Computed values

| compound | space group | method | net moment [μB per atom] |
|---|---|---|---|
| tetragonal strontium rhodium silicide (SrRh2Si2) | I4/mmm | r2SCAN | 0.0 |
| orthorhombic cesium chromium oxide (CsCr3O8) | Pnma | r²SCAN+U | 0.0 |
| tetragonal Na5Sn2Bi intermetallic | P4/mmm | r²SCAN+rVV10 | 0.0 |
| Cu(BF4)F | Pnma | r²SCAN+U+rVV10 | 0.0 |
| cubic barium bismuth oxide (Ba7Bi8O24) | Pm-3m | r2SCAN | 0.0 |
| monoclinic GeSi5As4 | C2/m | r2SCAN | 0.0 |
| rhombohedral NiCu4Be7 intermetallic | R-3m | r2SCAN | 0.0 |
| tetragonal calcium copper oxide (CaCu2O4) | I41/a | r²SCAN+U | 0.0 |
| monoclinic MoNbO2F6 | C2 | r²SCAN+U+rVV10 | 0.0 |
| NaSr2Al(CN2)4 | Pban | HSEsol | 0.0 |
| orthorhombic La2Rh3Ga9 intermetallic | Cmcm | r2SCAN | 0.0 |
| orthorhombic iridium platinum beryllium silicide (Ir2Pt6BeSi3) | Cmmm | r2SCAN | 0.0 |
| Ti2CoCuSn2 | P-4m2 | r2SCAN | 0.0 |
| tetragonal nickel copper beryllium germanide (Ni5Cu4Be4Ge) | P4/mmm | r2SCAN | 0.0 |
| rhombohedral CaTiB2O6 | R-3 | HSE06 | 0.0 |
| monoclinic SiOSe | P21/c | r2SCAN | 0.0 |
| rhombohedral B3O3F3 | R-3c | r²SCAN+rVV10 | 0.0 |
| BeCr2O4 | Pnma | r²SCAN+U | 0.0 |
| orthorhombic GeSe | Pnnm | r²SCAN+rVV10 | 0.0 |
| monoclinic Ni4SiB | Pm | r2SCAN | 0.0 |
| Sr3Ca2Hf4O13 | Cmc21 | HSE06 | 0.0 |
| rhombohedral PF3 | R3m | r²SCAN+rVV10 | 0.0 |
| tetragonal CrNi intermetallic | P4/mmm | r2SCAN | 0.1 |
| CuAu-ordered Ga2AsP | - | r²SCAN+rVV10 | 0.0 |
| orthorhombic lithium telluride (Li2Te) | Pnma | HSE06 | 0.0 |
| orthorhombic lutetium copper oxide (Lu2Cu2O5) | Pna21 | r²SCAN+U | 0.0 |
| Sc2ReCu | Fm-3m | r2SCAN | 0.0 |
| ilmenite-type IrMgO3 | - | r2SCAN | 0.2 |
| Re5Os8Cu | P-6m2 | r2SCAN | 0.0 |
| cubic palladium selenide (Pd16Se7) | I-43m | r2SCAN | 0.0 |
| cubic gadolinium titanium oxide (Gd2Ti2O7) | Fd-3m | r2SCAN | 0.0 |
| triclinic LaPbTlSi3O9 | P-1 | r2SCAN | 0.0 |